DFT results

crystal; symmetry; theory; result
alpha-tin; -; DFT (r2SCAN); "5s orbital population per Sn atom (occupied states) 1.4; occupied Sn 5s band center relative to the Fermi level -7.85 eV; 5p orbital population per Sn atom (occupied states) 2.6; occupied Sn 5p band center relative to the Fermi level -3.00 eV"
Zr2CuAl3; P6/mmm; DFT (r2SCAN); "4d orbital population per Zr atom (occupied states) 3.2; occupied Zr 4d band center relative to the Fermi level -2.02 eV; 3d orbital population per Cu atom (occupied states) 9.7; occupied Cu 3d band center relative to the Fermi level -3.33 eV; 3p orbital population per Al atom (occupied states) 2.3; occupied Al 3p band center relative to the Fermi level -3.01 eV"
Ra3PuSe7; Imm2; r²SCAN+rVV10; "6d orbital population per Pu atom (occupied states) 2.4; 5f orbital population per Pu atom (occupied states) 5.1; centre of gravity of the occupied Pu 5f states with respect to the top of the valence band -1.27 eV; 4p orbital population per Se atom (occupied states) 4.7; centre of gravity of the occupied Se 4p states with respect to the top of the valence band -1.79 eV"
Zr2FeCoIr2Al2; P-4m2, No. 115; DFT (r2SCAN); "5d orbital population per Ir atom (occupied states) 8.0; occupied Ir 5d band center relative to the Fermi level -3.52 eV; 3p orbital population per Al atom (occupied states) 2.4; occupied Al 3p band center relative to the Fermi level -3.67 eV"
Y3PN5; I4/mcm, No. 140; DFT (r2SCAN); "4d orbital population per Y atom (occupied states) 1.4; occupied Y 4d band center relative to the Fermi level -2.84 eV; 3p orbital population per P atom (occupied states) 1.1; occupied P 3p band center relative to the Fermi level -5.32 eV; 2p orbital population per N atom (occupied states) 4.2; occupied N 2p band center relative to the Fermi level -2.64 eV"
PuAm2O6; P-3m1, No. 164; r²SCAN+U; "5f orbital population per Am atom (occupied states) 5.9; occupied Am 5f band center relative to the Fermi level -1.40 eV; 2p orbital population per O atom (occupied states) 4.7; occupied O 2p band center relative to the Fermi level -3.39 eV"
Ba4ZnPu3O12; P-1, No. 2; r²SCAN+U; "5p orbital population per Ba atom (occupied states) 5.9; centre of gravity of the occupied Ba 5p states with respect to the top of the valence band -11.93 eV; 3d orbital population per Zn atom (occupied states) 10; centre of gravity of the occupied Zn 3d states with respect to the top of the valence band -5.33 eV; 6d orbital population per Pu atom (occupied states) 1.6; centre of gravity of the occupied Pu 6d states with respect to the top of the valence band -3.73 eV"
RbCu2I2Br; P21/m, No. 11; r²SCAN+rVV10; "4p orbital population per Br atom (occupied states) 5.7; centre of gravity of the occupied Br 4p states with respect to the top of the valence band -3.14 eV"
Ca2InBiSb; P21/m, No. 11; r²SCAN+rVV10; "5s orbital population per In atom (occupied states) 1.3; occupied In 5s band center relative to the Fermi level -5.78 eV; 5p orbital population per In atom (occupied states) 2.2; 6s orbital population per Bi atom (occupied states) 1.8; occupied Bi 6s band center relative to the Fermi level -10.83 eV; 6p orbital population per Bi atom (occupied states) 3.9"
AgMn2Cl6; P-31m, No. 162; r²SCAN+U; "4d orbital population per Ag atom (occupied states) 9.7; occupied Ag 4d band center relative to the Fermi level -2.63 eV; 3d orbital population per Mn atom (occupied states) 5.1; occupied Mn 3d band center relative to the Fermi level -3.36 eV; 3p orbital population per Cl atom (occupied states) 5.6; occupied Cl 3p band center relative to the Fermi level -2.71 eV"
CaNiGa3Ge; I4mm, No. 107; DFT (r2SCAN); "3d orbital population per Ni atom (occupied states) 8.9; occupied Ni 3d band center relative to the Fermi level -2.37 eV; 4s orbital population per Ga atom (occupied states) 1.2; occupied Ga 4s band center relative to the Fermi level -6.44 eV; 4p orbital population per Ga atom (occupied states) 2.2; occupied Ga 4p band center relative to the Fermi level -3.70 eV"
MgVPt2; P4/mmm, No. 123; DFT (r2SCAN); "3d orbital population per V atom (occupied states) 3.8; occupied V 3d band center relative to the Fermi level -1.95 eV; 5d orbital population per Pt atom (occupied states) 9.1; occupied Pt 5d band center relative to the Fermi level -3.86 eV"
Fe2CoSi; Immm, No. 71; DFT (r2SCAN); "3d orbital population per Fe atom (occupied states) 6.8; occupied Fe 3d band center relative to the Fermi level -2.79 eV; 3d orbital population per Co atom (occupied states) 7.9; occupied Co 3d band center relative to the Fermi level -2.59 eV; 3p orbital population per Si atom (occupied states) 3.1; occupied Si 3p band center relative to the Fermi level -4.95 eV"
Nb2Co; I4/mcm; DFT (r2SCAN); "4d orbital population per Nb atom (occupied states) 4.3; occupied Nb 4d band center relative to the Fermi level -2.16 eV; 3d orbital population per Co atom (occupied states) 7.8; occupied Co 3d band center relative to the Fermi level -2.13 eV"
InCr5Se8; Cm; DFT (r2SCAN); "5s orbital population per In atom (occupied states) 1.8; centre of gravity of the occupied In 5s states with respect to the top of the valence band -3.61 eV; 5p orbital population per In atom (occupied states) 0.9; 3d orbital population per Cr atom (occupied states) 4.7; centre of gravity of the occupied Cr 3d states with respect to the top of the valence band -2.34 eV; 4p orbital population per Se atom (occupied states) 4.6"
CuZnW2O8; P1, No. 1; r²SCAN+U; "3d orbital population per Cu atom (occupied states) 9.1; centre of gravity of the occupied Cu 3d states with respect to the top of the valence band -3.21 eV; 3d orbital population per Zn atom (occupied states) 9.9; centre of gravity of the occupied Zn 3d states with respect to the top of the valence band -4.23 eV; 5d orbital population per W atom (occupied states) 3.0; centre of gravity of the occupied W 5d states with respect to the top of the valence band -4.34 eV"
NaLiTa2Se4; P-3m1, No. 164; DFT (r2SCAN); "5d orbital population per Ta atom (occupied states) 4.1; centre of gravity of the occupied Ta 5d states with respect to the top of the valence band -3.24 eV; 4p orbital population per Se atom (occupied states) 4.6; centre of gravity of the occupied Se 4p states with respect to the top of the valence band -4.49 eV"
K2PdSe2; Immm, No. 71; r²SCAN+rVV10; "3p orbital population per K atom (occupied states) 6.0; centre of gravity of the occupied K 3p states with respect to the top of the valence band -13.81 eV; 4d orbital population per Pd atom (occupied states) 9.0; centre of gravity of the occupied Pd 4d states with respect to the top of the valence band -2.25 eV; 4p orbital population per Se atom (occupied states) 4.9; centre of gravity of the occupied Se 4p states with respect to the top of the valence band -2.09 eV"
Tl2CrU2S6; C2/m; r²SCAN+rVV10; "5f orbital population per U atom (occupied states) 3.0; occupied U 5f band center relative to the Fermi level -0.89 eV; 3p orbital population per S atom (occupied states) 4.5; occupied S 3p band center relative to the Fermi level -3.59 eV"
RbYSeS; P63mc, No. 186; r²SCAN+rVV10; "4p orbital population per Rb atom (occupied states) 6.0; centre of gravity of the occupied Rb 4p states with respect to the top of the valence band -10.39 eV; 4d orbital population per Y atom (occupied states) 1.7; 4p orbital population per Se atom (occupied states) 4.9; centre of gravity of the occupied Se 4p states with respect to the top of the valence band -1.29 eV; 3p orbital population per S atom (occupied states) 5.0"
CaCo2As2; I4/mmm, No. 139; DFT (r2SCAN); "3d orbital population per Co atom (occupied states) 8.0; occupied Co 3d band center relative to the Fermi level -1.93 eV; 4s orbital population per As atom (occupied states) 1.7; occupied As 4s band center relative to the Fermi level -12.17 eV; 4p orbital population per As atom (occupied states) 4.0; occupied As 4p band center relative to the Fermi level -4.47 eV"
KTlZrBr6; P-31c; r²SCAN+rVV10; "3p orbital population per K atom (occupied states) 6.0; centre of gravity of the occupied K 3p states with respect to the top of the valence band -12.20 eV; 6s orbital population per Tl atom (occupied states) 2.0; centre of gravity of the occupied Tl 6s states with respect to the top of the valence band -3.02 eV; 6p orbital population per Tl atom (occupied states) 0.8; 4d orbital population per Zr atom (occupied states) 2.5"
La2Au4ZnGe3; P-4m2; DFT (r2SCAN); "5d orbital population per La atom (occupied states) 2.2; occupied La 5d band center relative to the Fermi level -2.60 eV; 4f orbital population per La atom (occupied states) 0.2; occupied La 4f band center relative to the Fermi level -1.94 eV; 5d orbital population per Au atom (occupied states) 9.6; occupied Au 5d band center relative to the Fermi level -5.25 eV"
Zr6Rh5Pd; Immm, No. 71; DFT (r2SCAN); "4d orbital population per Zr atom (occupied states) 2.9; occupied Zr 4d band center relative to the Fermi level -2.95 eV; 4d orbital population per Rh atom (occupied states) 8.3; occupied Rh 4d band center relative to the Fermi level -3.24 eV; 4d orbital population per Pd atom (occupied states) 9.2; occupied Pd 4d band center relative to the Fermi level -4.06 eV"
C14H14N2O; P-1, No. 2; r²SCAN+rVV10; "2p orbital population per C atom (occupied states) 2.7; centre of gravity of the occupied C 2p states with respect to the top of the valence band -5.36 eV; 1s orbital population per H atom (occupied states) 0.7; centre of gravity of the occupied H 1s states with respect to the top of the valence band -5.65 eV; 2p orbital population per O atom (occupied states) 4.6; centre of gravity of the occupied O 2p states with respect to the top of the valence band -3.65 eV"
KCeAgS3; Cmcm, No. 63; r²SCAN+rVV10; "3p orbital population per K atom (occupied states) 6.0; centre of gravity of the occupied K 3p states with respect to the top of the valence band -12.96 eV; 4d orbital population per Ag atom (occupied states) 9.8; centre of gravity of the occupied Ag 4d states with respect to the top of the valence band -3.54 eV; 5d orbital population per Ce atom (occupied states) 2.2; 4f orbital population per Ce atom (occupied states) 1.0"
CrNi6Al; P4/mmm, No. 123; DFT (r2SCAN); "3d orbital population per Cr atom (occupied states) 5.1; occupied Cr 3d band center relative to the Fermi level -2.57 eV; 3d orbital population per Ni atom (occupied states) 8.9; occupied Ni 3d band center relative to the Fermi level -2.12 eV; 3p orbital population per Al atom (occupied states) 2.5; occupied Al 3p band center relative to the Fermi level -4.38 eV"
Sc(SO4)Cl; P4/nmm, No. 129; DFT (r2SCAN); "3d orbital population per Sc atom (occupied states) 1.2; centre of gravity of the occupied Sc 3d states with respect to the top of the valence band -3.04 eV; 3p orbital population per S atom (occupied states) 1.2; centre of gravity of the occupied S 3p states with respect to the top of the valence band -6.33 eV; 3p orbital population per Cl atom (occupied states) 5.5; centre of gravity of the occupied Cl 3p states with respect to the top of the valence band -0.96 eV"
Na3PdGa3O8; R-3m, No. 166; DFT (r2SCAN); "4d orbital population per Pd atom (occupied states) 7.9; centre of gravity of the occupied Pd 4d states with respect to the top of the valence band -3.33 eV; 4s orbital population per Ga atom (occupied states) 0.5; centre of gravity of the occupied Ga 4s states with respect to the top of the valence band -5.23 eV; 4p orbital population per Ga atom (occupied states) 0.7; centre of gravity of the occupied Ga 4p states with respect to the top of the valence band -3.43 eV"
VPt4; I4/m, No. 87; DFT (r2SCAN); "3d orbital population per V atom (occupied states) 3.8; occupied V 3d band center relative to the Fermi level -2.14 eV; 5d orbital population per Pt atom (occupied states) 8.9; occupied Pt 5d band center relative to the Fermi level -3.65 eV"
Cr4InGeN2; P-6m2; DFT (r2SCAN); "3d orbital population per Cr atom (occupied states) 4.8; occupied Cr 3d band center relative to the Fermi level -2.41 eV; 5s orbital population per In atom (occupied states) 1.1; occupied In 5s band center relative to the Fermi level -6.01 eV; 5p orbital population per In atom (occupied states) 2.2; occupied In 5p band center relative to the Fermi level -3.42 eV"
C8H28AgBiBr8N4; P-1, No. 2; r²SCAN+rVV10; "4d orbital population per Ag atom (occupied states) 9.9; centre of gravity of the occupied Ag 4d states with respect to the top of the valence band -2.42 eV; 6s orbital population per Bi atom (occupied states) 2.0; centre of gravity of the occupied Bi 6s states with respect to the top of the valence band -10.22 eV; 6p orbital population per Bi atom (occupied states) 1.7; centre of gravity of the occupied Bi 6p states with respect to the top of the valence band -4.04 eV"